First-principles data

When CuLa₂S₄ (space group P2₁/m) is calculated with r2SCAN, the free-carrier plasma energy without interband screening is 2.93 eV, the lowest unscreened intraband plasma energy over electric-field directions is 0.06 eV, the energy of the lowest plasmon mode is 15.58 eV, the interband absorption edge is 1.19 eV, the solar absorptance αs (opaque) is 67 % and the T_vis of a 10 nm film is 69 %. We ran r2SCAN+rVV10 on CsGaS2-mC16 (space group C2/c) and found that its me* is 0.81 m_e. We ran r2SCAN on TiCoCuS₄ (space group Imma) and found that its stiffness coefficient c44 is 48.9 GPa, its stiffness coefficient c55 is 40.0 GPa and its stiffness coefficient c66 is 39.4 GPa. When Sn₂PaNa₃Se₆ (space group C2/m) is calculated with r2SCAN+rVV10, the mean atomic volume is 26.2 Å3/atom. We ran r2SCAN on Co₃FeMg₂ (space group R3̄m) and found that its average interband contribution to Im(ε) in the 800–2500 nm range is 39. We ran r2SCAN on the 119Sn Mössbauer spectrum of La2Pd3AlSn4 (space group P-4m2) and found that its site-averaged isomer shift δIS (CaSnO₃ or SnO₂ reference) is 1.74 mm/s. We ran r2SCAN+rVV10 on U₃Rb₂Po₆ (space group C2/m) and found that its number of 6p electrons per polonium atom in filled states is 4.5 and its centroid of the occupied Po 6p PDOS (EF = 0) is -2.27 eV. We ran r2SCAN+rVV10 on BaZnMnSe3 (space group Cmcm) and found that its hole effective mass along the a axis is 0.41 m_e, its hole effective mass along the b axis is 3.4 m_e and its effective hole mass along the crystallographic c axis is 5.0 m_e. When In₂MoHf₅ (space group I4/mmm) is calculated with r2SCAN, the size of the In NMR quadrupolar coupling CQ is 110 MHz and the highest NQR transition frequency for In is 18.3 MHz. When CrLaSeO₆ (space group P3̄1c) is calculated with r2SCAN+U shifted to the HSE06 gap, the photon energy at which the direct absorption coefficient reaches 1 μm⁻¹ is 3.94 eV, the calculated excess of the optical onset over the energy gap is 0.07 eV, the photon energy at which the direct absorption coefficient reaches 10 μm⁻¹ is 4.32 eV, the direct-transition absorption coefficient α(589 nm) is 0.00 per μm and the ideal PCE at 0.5 μm absorber thickness (direct transitions only) is 0.1 %. When PuCu₂Ba₂S₅ (space group C2/m) is calculated with HSE06, the calculated minimum direct energy gap is 1.13 eV. We ran r2SCAN+U on Fe₃O₄F₂ (space group C2/m) and found that its stiffness coefficient c44 is 63.6 GPa, its stiffness coefficient c55 is 90.4 GPa, its stiffness coefficient c66 is 52.9 GPa, its stiffness coefficient c15 is 25.0 GPa, its stiffness coefficient c25 is 46.5 GPa and its stiffness coefficient c35 is 24.8 GPa. When DyAl3Cl12 (space group P3112) is calculated with r2SCAN+rVV10, the DOS effective mass md* of the conduction band is 12 m_e, the conduction band effective density of states Nc at room temperature is 1.1e+21 cm^-3, the spacing of the two lowest CBs is 0.00 eV, the effective mass of holes is 39 m_e, the density of states effective mass of holes is 14 m_e and the VB effective density of states at room temperature is 1.3e+21 cm^-3. We ran r2SCAN on ZnNi₂Ti (space group Fm3̄m) and found that its absorption cross section per unit volume of a small sphere in water from 400 to 700 nm is 10 μm²/μm³ and its absorption cross section per unit volume of a small sphere in water from 700 to 1350 nm is 7.4 μm²/μm³. We ran r2SCAN on VBaAsO₆ (space group P312) and found that its formation energy per atom is -2.31 eV atom⁻¹. When NaAuNpSe3 (space group Cmcm) is calculated with r2SCAN+rVV10, the DOS effective mass md* of the conduction band is 6.2 m_e, the conduction band effective density of states Nc at room temperature is 3.8e+20 cm^-3, the CB1–CB2 separation within the CBM spin channel is 0.00 eV, the absolute energy difference between the majority- and minority-spin conduction band edges is 0.83 eV, the effective mass of holes is 0.95 m_e and the density of states effective mass of holes is 1.5 m_e.